| Crystal | Symmetry | System | Method | Remark | Result |
|---|---|---|---|---|---|
| Si | - | C(Si)–Pt(Si) center, charge -1, Cs but nearly C3v symmetry, local vibrational mode: the 2nd highest of 2 | PBEsol at r²SCAN's lattice | - | harmonic wavenumber (64-site cell, one k-point) 669 cm-1 |
| amorphous 3:1:1 indium-gallium-zinc oxide | - | Zn atom (neighbours O at 1.97, 2.00 and 2.00 Å; H at 1.76 Å; nearest metal In at 3.08 Å; 1.76 Å from the defect) at an O vacancy holding two H (charge +2; as one H on metal and a hydroxyl; the missing O was bonded to 1 In and 3 Zn; nearest metals In at 2.0 Å, Zn at 2.1 Å, Zn at 2.3 Å, Zn at 2.8 Å and Zn at 3.1 Å) | r²SCAN ΔSCF | not checked against measurements; a learned potential made the glass; without the cell's charged background, about 0.2 eV higher per unit of positive charge | core-level Zn 2p binding-energy shift (relative to its element's mean in the defect-free film) 0.57 eV |
| Ga-doped rutile TiO2 with 1 Ga replacing Ti and 1 interstitial H per 8 formula units | - | lowest-energy configuration found, relaxed to zero stress, space group P1, parent rutile axes with a ≤ b | LDA | not checked against measurements; undoped rutile TiO2 comes out much too soft; includes local shifts around the defects | mean polar displacement of Ti along a 0.032 Å; mean polar displacement of Ti along b 0.015 Å; mean polar displacement of Ti along c 0.049 Å; ionic polarization from formal charges 9.7 μC/cm² |
| beta-Si3N4 | - | Al(Si)–C(Si) center, in the q = -1 charge state | r2SCAN | - | Bader charge of Si (mean over 2 atoms 3.2 Å from the defect's centre) 3.07 e; Bader charge of Si (mean over 2 atoms 3.3 Å from the defect's centre) 3.09 e; Bader charge of Si (mean over 2 atoms 3.6 Å from the defect's centre) 3.08 e; Bader charge of Si (one atom 4.2 Å from the defect's centre) 3.08 e; Bader charge of Si (mean over 2 atoms 4.3 Å from the defect's centre) 3.07 e |
| dissociation of adsorbed RuO(CH2CHCH2) into adsorbed Ru(CH2CHCH2) and O on Ru(0001) | - | - | rev-vdW-DF2 | - | Ru-O distance in the transition state (breaking bond) 2.71 Å; magnitude of the transition state's imaginary frequency (rigid slab) 61 cm-1; net Bader charge on the adsorbate in the transition state -0.67 e; zero-point correction to the forward barrier 0.05 eV |
| the reaction SiCl3N(C(CH3)(NCH3))(CH3)* → Me-amd* + SiCl3* on Si-terminated MnP-type RhSi(011) (axes b < a < c) | - | Me-amd: N,N'-dimethylacetamidinate | RPBE//rev-vdW-DF2 | a lower, chelated state may have been missed; a lower path, on which other bonds change too, may exist; only an estimate, as no saddle converged; the reactant is unbound in this method, so this means little | activation barrier from the adsorbed reactant 1.67 eV |
| Pca2₁ HfO2 with 18.8% Ti on the cation sites | - | fully relaxed Hf26Ti6O64 supercell, one special quasi-random structure | HSE06 | - | mean static permittivity (at fixed strain) 28.8; static permittivity along the long axis a (at fixed strain) 22.0; static permittivity along b (at fixed strain) 30.8; static permittivity along the polar axis c (at fixed strain) 33.6 |
| bare Mo(110) surface | - | N atom (bonded to 2 C and Ti) of intact adsorbed Ti(NMe2)4, adsorbate coverage of 0.89 per nm² | r²SCAN ΔSCF on r²SCAN+rVV10 geometries | not checked against measurements; the hole is probably overscreened in this small cell; a charge-transfer final state, so the main line may lie higher | core-level N 1s binding-energy shift (relative to N bonded to 2 C and Ti in gaseous Ti(NMe2)4, after adding the adsorbate-free surface's work function) -0.18 eV; final-state (screening) part of the N 1s shift (relative to N bonded to 2 C and Ti in gaseous Ti(NMe2)4, after adding the adsorbate-free surface's work function) -1.77 eV |
| Si-terminated IrSi(011) surface with one Si atom at 2.7 Å depth replaced by W | - | indices refer to a cell with b < a < c | r²SCAN+rVV10 on rescaled rev-vdW-DF2 geometries | the same calculation in rev-vdW-DF2 missed its lab check on pure metals; a whole plane shifted sideways, so it may depend on the slab's size; reference state: a whole plane shifted sideways, so it may depend on the slab's size | segregation energy (from the like site 4.5 Å deep, negative if this site is favored) -0.21 eV |
| gas-phase DEA reaction TiH2F + e⁻ → TiHF⁻ + H | - | - | CCSD(T)//ωB97X-D3(BJ) | not checked against measurements; a ground state's spin is unsure | thermochemical threshold energy at 0 K 2.04 eV |
| gas-phase dissociative electron attachment e⁻ + tBuOH → (CH3)2COH + CH3⁻ | - | parent molecule: tert-butanol | r²SCAN-D4//ωB97X-D3(BJ) | not checked against measurements | thermochemical threshold energy at 0 K 3.33 eV |
| cubic LaOs4As12 (lanthanum osmium arsenide) | Im-3 | at the r2SCAN equilibrium geometry | PBEsol + Boltzmann transport with a constant relaxation time | the same calculation in r2SCAN missed its lab check on Hall coefficients for a constant mean free path | ordinary weak-field Hall coefficient at 295 K (negative if electron-like) 15.1 ×10⁻¹⁰ m³/C |
| GaP (gallium phosphide) | - | Mg(Ga) center, defects of charge -1, ignoring scattering from mobile carriers | HSE06 (partly with r²SCAN force constants) + T-matrix and Boltzmann transport | the same calculation in r2SCAN missed its lab check on dopants that give free carriers; the defect's scattering is probably a little low | lattice thermal conductivity at 300 K (1e17 defects/cm³) 114 W/(m K); lattice thermal conductivity at 300 K (1e18 defects/cm³) 113 W/(m K); lattice thermal conductivity at 300 K (1e19 defects/cm³) 103 W/(m K); lattice thermal conductivity at 300 K (1e20 defects/cm³) 62.8 W/(m K); lattice thermal conductivity at 300 K (1e21 defects/cm³) 24.6 W/(m K) |
| aqueous reaction with reactants Si(OH)2(CH3)(NHSiH3) and HF and products SiF(OH)2(CH3) and SiH3(NH2) | - | solutes in molecular (undissociated) form, 1 M in pure water, implicit solvation only | DLPNO-CCSD(T)/CBS//B3LYP-D4 plus ωB97M-V/SMD solvation | checked against only a few measurements; the continuum hydrates HF too weakly | Gibbs energy of reaction at 25 °C -75.5 kJ/mol |
| the gas-phase silylation CuCl + SiHCl3 → Cu(SiCl3) + HCl | - | - | CCSD(T)//ωB97X-D3(BJ) | not checked against measurements; its basis overbinds saddles with such heavy atoms, so the barrier is probably too low | activation enthalpy at 298 K (from separated reactants, singlet path) 82.8 kJ/mol |
| one Ca atom on free-standing monolayer 1H-TaS2 with one Ta vacancy | - | - | rev-vdW-DF2 | not checked against measurements; a trap on the path costs more to leave; leaving the opening costs more | barrier to pass through the sheet from where it lands 0.45 eV |